Simulation summary

trigonal Ga$_{3}$InSSe$_{3}$ (P3m1, No. 156), Sn substituting for In, 1 in 4 by PET-OMAD-S+D3(BJ) (machine-learned potential) → substitution energy 0.46 eV
Al (0 0 1), 14.1 Å film by PET-OMat-S (machine-learned potential) → surface energy 0.91 J/m² [experiment: Al (fcc, Fm-3m): mean surface energy = 1.169 J/m² (polycrystal, ultrasonic measurement)]
YTaBr7Cl (P1) by PET-OMat-S+D3(BJ) (machine-learned potential) → volume 32.1 Å³ per atom
cubic Co (Fm$\bar{3}$m, No. 225) by WC → net magnetic moment 1.61 μB per atom [experiment: saturation moment per atom = 1.7 μB (fcc, bulk phase value)]
orthorhombic GeHfTe$_{4}$ (1 1 0) (Cmc2$_{1}$, No. 36), 11.5 Å film by DFT (PBE) → calculated smallest direct gap 0.633 eV
monoclinic ordered In$_{0.5}$Ga$_{0.5}$Sb (Cm, No. 8), Te substituting for Sb (next to 1 Ga and 3 In), under +2% of biaxial strain in the (11-20) plane ({110} on the underlying cubic axes), 1 in 18 by DFT (PBEsol) → lattice constant a 7.889 Å, lattice constant b 4.425 Å, lattice constant c 7.911 Å, mean distance from the doped site to its 4 nearest neighbours 2.877 Å, change in volume per atom 0.359 %
triclinic ordered Si$_{0.75}$Ge$_{0.25}$O$_{2}$ (P1, No. 1), neutral O vacancy (site 2 of 8), 24-atom cell, from the pure elements by r²SCAN+rVV10 → formation energy 4.42 eV
monoclinic Hf$_{2}$O$_{8}$SiSn (P2, No. 3) by DFT (PBE) → elastic Debye temperature 490.1 K
trigonal AsPd$_{2}$ (P31m, No. 157), neutral Pd vacancy (11-fold site), 27-atom cell by r2SCAN meta-GGA → mean outward shift of the defect site's first shell of neighbours 0.007 Å, largest shift of a host atom 0.092 Å
Li3FeF6 (P-31m), neutral F vacancy, 30-atom cell, from the pure elements by DFT-LDA (remark: doubtful) → formation energy 3.66 eV
δ-GaSe, free-standing 2D crystal, 3 layers by DFT-LDA → ionization potential 5.54 eV [experiment: GaSe (phase not stated): ionisation energy = 5.4 eV]
AgLiH4N2 (Fdd2) by DFT (PBEsol) → mean electron effective mass 0.75 electron masses
tetragonal Ga$_{8}$N$_{3}$P$_{5}$ (I$\bar{4}$m2, No. 119) by DFT (PBE) → formation energy -0.23 eV per atom
WMo2, (001) film, about 13 Å thick ({110} on the underlying cubic axes) by DFT (PBE) → work function 4.54 eV
trigonal ordered In$_{0.5}$Ga$_{0.5}$S (P$\bar{3}$m1, No. 164), As substituting for S (next to 3 Ga), 25% As by HSEsol → calculated widest gap near the Fermi level 0.310 eV, calculated gap between filled and empty levels 0.000 eV
tetragonal BNbO$_{4}$ (1 1 0) (I4$_{1}$/amd, No. 141), 6.7 Å film by DFT (PBEsol) → calculated band gap 2.61 eV